Computed values

When a free-standing 0.43 nm diameter [100] nanowire of iridium (Ir) [Fm-3m] (periodic cell containing 4 atoms) is calculated with PBEsol on rescaled r2SCAN geometries (remark: this method missed its lab check on elements' work functions), the work function Φ is 4.96 eV.

We ran rev-vdW-DF2 on OH-covered Co/Si-terminated CoSi(100) (simulation cell of 1.17 nm² in the surface plane) (remark: the surface itself rearranges; at best metastable in rev-vdW-DF2; lies above a mixture of thinner and denser layers in rev-vdW-DF2) and found that its work function at an adsorbate density of 10.2 nm⁻² is 4.38 eV and its adsorbate Bader charge, averaged over the adlayer, at 10.2 adsorbates/nm² is -0.73 e.

We ran rev-vdW-DF2 on an adlayer of atomic Si on Co/Si-terminated CoSi2(110) (1.21 nm² cell) (remark: lies above a mixture of thinner and denser layers in rev-vdW-DF2) and found that its work function at an adsorbate density of 2.5 nm⁻² is 4.91 eV, its adsorbate Bader charge, averaged over the adlayer, at 2.5 adsorbates/nm² is 0.14 e, its work function at an adsorbate density of 4.9 nm⁻² is 4.78 eV, its adsorbate Bader charge, averaged over the adlayer, at 4.9 adsorbates/nm² is 0.17 e, its work function at an adsorbate density of 7.4 nm⁻² is 4.79 eV and its adsorbate Bader charge, averaged over the adlayer, at 7.4 adsorbates/nm² is 0.09 e.

When a free-standing 1.13 nm thick (112) film of niobium arsenide (NbAs) [I4<sub>1</sub>md] (thickness: 10 atomic layers, surfaces: nonequivalent, top termination: Nb) is calculated with RPBE on rescaled r2SCAN geometries (remark: this method missed its lab check on elements' work functions), the mean work function φ (upper and lower surfaces) is 3.98 eV.

When a single Fe atom on free-standing graphene with a divacancy co-doped by N and O alternating over its 4 rim sites (adsorbed state, 70-atom supercell of the sheet) is calculated with r2SCAN+rVV10, the work function Φ from the vacuum level on the atom's side is 3.75 eV.

We ran rev-vdW-DF2 on a layer of H* adatoms on Si-terminated TiSi(210) (axis convention b < c < a) (simulation cell of 0.97 nm² in the surface plane) and found that its work function at an adsorbate density of 8.2 nm⁻² is 4.56 eV, its adsorbate Bader charge, averaged over the adlayer, at 8.2 adsorbates/nm² is -0.57 e, its work function at an adsorbate density of 10.3 nm⁻² is 4.52 eV, its adsorbate Bader charge, averaged over the adlayer, at 10.3 adsorbates/nm² is -0.58 e, its work function at an adsorbate density of 12.3 nm⁻² is 4.39 eV and its adsorbate Bader charge, averaged over the adlayer, at 12.3 adsorbates/nm² is -0.59 e.

We ran rev-vdW-DF2 on Sb adatom on free-standing 1L 1H-TaS<sub>2</sub> with one V_Ta point defect (adsorbed state, 47-atom supercell of the sheet) and found that its work function Φ from the vacuum level on the atom's side is 5.64 eV.

When a pseudomorphic Au overlayer on clean MgO(100) (1 monolayer) is calculated with r2SCAN+rVV10, the WF is 6.02 eV, the d<sub>min</sub>(first layer–O_sub) is 2.77 angstrom, the Bader charge per atom in the first layer is -0.08 e, the abs(m<sub>s</sub>) per atom in the topmost layer, Hirshfeld partitioning is 0.00 μB and the first moment of the top layer's d-projected DOS relative to E<sub>F</sub> is -2.38 eV.

When a free-standing 0.58 nm diameter [100] nanowire of TiSi2 [Fddd] (with a the shortest axis and c the longest, 9 atoms per repeat, as Ti3Si6) is calculated with PBEsol on rescaled r2SCAN geometries (remark: this method missed its lab check on elements' work functions; partly reconstructed from the ideal cut; counted from a Fermi level inside its gap), the work function Φ is 4.02 eV.

When layer of O adatoms on the Si-terminated (112) surface of tetragonal WSi<sub>2</sub> (simulation cell of 1.24 nm² in the surface plane) is calculated with rev-vdW-DF2 (remark: the surface itself rearranges; may be far too high, as forms that rebuild the surface were set aside), the work function at an adsorbate density of 16.1 nm⁻² is 6.36 eV and the adsorbate Bader charge, averaged over the adlayer, at 16.1 adsorbates/nm² is -1.56 e.

When C adatom overlayer on N/Ti-terminated TiN(100) (simulation cell of 1.07 nm² in the surface plane) is calculated with rev-vdW-DF2 (remark: the surface itself rearranges; at best metastable in rev-vdW-DF2), the work function at an adsorbate density of 7.5 nm⁻² is 5.08 eV and the adsorbate Bader charge, averaged over the adlayer, at 7.5 adsorbates/nm² is -0.33 e.

We ran PBEsol on rescaled r2SCAN geometries on a free-standing 1.12 nm thick (10-10) film of molybdenum phosphide (MoP) [P-6m2] (8 atomic planes, different top and bottom terminations (top: P), ordered array of 9.7 N adatoms per nm² on the upper surface) (remark: this method missed its lab check on elements' work functions) and found that its mean work function φ (upper and lower surfaces) is 4.71 eV.

We ran rev-vdW-DF2 on an adlayer of NbCp on Si-terminated NbSi2(10-12) (simulation cell of 2.05 nm² in the surface plane) (remark: the surface itself rearranges; lies above a mixture of thinner and denser layers in rev-vdW-DF2) and found that its work function at an adsorbate density of 4.4 nm⁻² is 3.70 eV and its adsorbate Bader charge, averaged over the adlayer, at 4.4 adsorbates/nm² is 0.44 e.

We ran r2SCAN+rVV10 on a pseudomorphic V overlayer on clean ZrN(100) (2 ML film) and found that its WF is 4.01 eV, its d<sub>min</sub>(first layer–N_sub) is 2.02 angstrom, its Bader charge per atom in the first layer is 0.17 e, its abs(m<sub>s</sub>) per atom in the topmost layer, Hirshfeld partitioning is 1.23 μB and its first moment of the top layer's d-projected DOS relative to E<sub>F</sub> is 0.91 eV.

We ran rev-vdW-DF2 on a layer of atomic bromine adsorbed on the silicon-terminated (10-11) face of hexagonal MoSi<sub>2</sub> (simulation cell of 1.07 nm² in the surface plane) (remark: the surface itself rearranges) and found that its work function at an adsorbate density of 7.5 nm⁻² is 5.25 eV, its adsorbate Bader charge, averaged over the adlayer, at 7.5 adsorbates/nm² is -0.55 e, its work function at an adsorbate density of 8.4 nm⁻² is 5.29 eV and its adsorbate Bader charge, averaged over the adlayer, at 8.4 adsorbates/nm² is -0.56 e.

We ran DFT (r2SCAN) on a free-standing 1.78 nm thick (11-20) film of osmium (Os) [P6<sub>3</sub>/mmc] (13-atomic-layer-thick film) (remark: this method missed its lab check on elements' work functions; the relaxation wasn't fully converged; magnetic here, unlike the bulk, perhaps spuriously) and found that its work function Φ is 4.71 eV.

When a free-standing 0.59 nm diameter [111] nanowire of PtAl [P213] (16 atoms per repeat, as Al8Pt8) is calculated with PBEsol on rescaled r2SCAN geometries (remark: this method missed its lab check on elements' work functions; partly reconstructed from the ideal cut), the work function Φ is 4.47 eV.

When a free-standing 0.44 nm diameter [100] nanowire of tungsten (W) [Im-3m] (periodic cell containing 3 atoms) is calculated with PBEsol on rescaled r2SCAN geometries (remark: this method missed its lab check on elements' work functions), the work function Φ is 4.07 eV.

We ran rev-vdW-DF2 on an adlayer of atomic F on Hf/N-terminated HfN(100) (1.03 nm² cell) (remark: the surface itself rearranges; the program warned about an electronic state; may be far too high, as forms that rebuild the surface were set aside) and found that its work function at an adsorbate density of 19.5 nm⁻² is 6.50 eV and its adsorbate Bader charge, averaged over the adlayer, at 19.5 adsorbates/nm² is -0.70 e.

We ran RPBE on rescaled r2SCAN geometries on a free-standing 1.05 nm thick (110) film of RhAl [Pm-3m] (5 atomic layers) (remark: this method missed its lab check on elements' work functions) and found that its work function Φ is 4.72 eV.

We ran rev-vdW-DF2 on an adlayer of Cp on N-terminated ε-TaN(10-11) (simulation cell of 1.96 nm² in the surface plane) and found that its work function at an adsorbate density of 2.0 nm⁻² is 3.39 eV, its adsorbate Bader charge, averaged over the adlayer, at 2.0 adsorbates/nm² is -0.76 e, its work function at an adsorbate density of 2.6 nm⁻² is 3.28 eV, its adsorbate Bader charge, averaged over the adlayer, at 2.6 adsorbates/nm² is -0.61 e, its work function at an adsorbate density of 3.1 nm⁻² is 3.16 eV and its adsorbate Bader charge, averaged over the adlayer, at 3.1 adsorbates/nm² is -0.52 e.

When a free-standing 1.98 nm diameter [110] nanowire of aluminum (Al) [Fm-3m] (periodic cell containing 55 atoms) is calculated with RPBE on rescaled r2SCAN geometries (remark: this method missed its lab check on elements' work functions), the work function Φ is 4.04 eV.

When an adlayer of atomic I on Ni/Si-terminated NiSi(111) (1.16 nm² cell) is calculated with rev-vdW-DF2 (remark: at best metastable in rev-vdW-DF2), the work function at an adsorbate density of 8.6 nm⁻² is 4.91 eV and the adsorbate Bader charge, averaged over the adlayer, at 8.6 adsorbates/nm² is -0.27 e.

When F/RuSi(110) with mixed Ru/Si termination (CsCl-type) (simulation cell of 0.97 nm² in the surface plane) is calculated with rev-vdW-DF2 (remark: the surface itself rearranges; at best metastable in rev-vdW-DF2), the work function at an adsorbate density of 10.3 nm⁻² is 6.66 eV and the adsorbate Bader charge, averaged over the adlayer, at 10.3 adsorbates/nm² is -0.84 e.

When pseudomorphic Pt on W(100) (3 monolayers) is calculated with r2SCAN+rVV10 (remark: the slab's magnetism may be an artefact), the WF is 5.72 eV, the d<sub>min</sub>(first layer–W_sub) is 2.61 angstrom, the Bader charge per atom in the first layer is -0.64 e, the abs(m<sub>s</sub>) per atom in the topmost layer, Hirshfeld partitioning is 0.02 μB and the first moment of the top layer's d-projected DOS relative to E<sub>F</sub> is -1.96 eV.

We ran r2SCAN+rVV10 on a pseudomorphic Rh overlayer on clean MgO(100) (1 monolayer) and found that its WF is 4.81 eV, its d<sub>min</sub>(first layer–O_sub) is 2.24 angstrom, its Bader charge per atom in the first layer is -0.13 e, its abs(m<sub>s</sub>) per atom in the topmost layer, Hirshfeld partitioning is 1.42 μB and its first moment of the top layer's d-projected DOS relative to E<sub>F</sub> is -1.13 eV.

When one Cr atom on free-standing graphene with a six-atom hole (one ring) whose 6 rim atoms are replaced by O (where it lands, in a periodic sheet of 66 atoms) is calculated with r2SCAN+rVV10, the work function Φ from the vacuum level on the atom's side is 4.03 eV.

When a free-standing 2.4 nm thick (110) film of cobalt aluminide (CoAl) [Pm-3m] (12-atomic-layer-thick film) is calculated with RPBE on rescaled PBEsol geometries (remark: this method missed its lab check on elements' work functions), the work function Φ is 4.73 eV.

We ran RPBE//r2SCAN+rVV10 on F-covered Mo(100) at a coverage of 15.2 F atoms/nm², starting from the clean surface (lateral cell area of 0.79 nm²) (remark: r2SCAN+rVV10 missed its lab check on level shifts; r2SCAN+rVV10's magnetism here may be an artefact) and found that its Φ is 6.49 eV and its change in work function from the unmodified surface is 2.58 eV.

We ran rev-vdW-DF2 on C5H5 adsorbed on Ru(10-15) (simulation cell of 1.69 nm² in the surface plane) and found that its work function at an adsorbate density of 2.4 nm⁻² is 3.79 eV, its adsorbate Bader charge, averaged over the adlayer, at 2.4 adsorbates/nm² is -0.42 e, its work function at an adsorbate density of 3.0 nm⁻² is 3.72 eV, its adsorbate Bader charge, averaged over the adlayer, at 3.0 adsorbates/nm² is -0.48 e, its work function at an adsorbate density of 3.5 nm⁻² is 3.79 eV and its adsorbate Bader charge, averaged over the adlayer, at 3.5 adsorbates/nm² is -0.49 e.

When coherently strained Ti on Ag(100) (1 monolayer) is calculated with r2SCAN+rVV10, the WF is 3.98 eV, the d<sub>min</sub>(first layer–Ag_sub) is 2.86 angstrom, the Bader charge per atom in the first layer is 0.61 e, the abs(m<sub>s</sub>) per atom in the topmost layer, Hirshfeld partitioning is 1.99 μB and the first moment of the top layer's d-projected DOS relative to E<sub>F</sub> is 0.99 eV.

We ran RPBE on rescaled r2SCAN geometries on a free-standing 1.75 nm thick (110) film of Rh [Fm-3m] (13 atomic layers) (remark: this method missed its lab check on elements' work functions) and found that its work function Φ is 4.48 eV.